DFT results

Compound & Symmetry & Case & Method & Result \\
\hline
Mg7NiO8 & P4/mmm & (001) surface, ending in Mg2O2 over MgNiO2, from the bulk band edges & HSE06 & E$_{vac}$ − E$_{VBM}$ 5.68 eV \\
Eu5Sn3H & I4/mcm & (102) surface, ending in Eu over Sn & r2SCAN & WF 2.95 eV \\